Simulation summary

2% biaxially tensile-strained free-standing ML 2H-MoS$_{2}$ containing one F_S defect; dielectric-dependent range-separated hybrid r²SCAN (remark: such values missed their lab check); ε(+/0) − E$_{v}$: 1.11 eV; E$_{c}$ − ε(+/0): 1.13 eV; (+1/0) transition level referenced to vacuum: -5.40 eV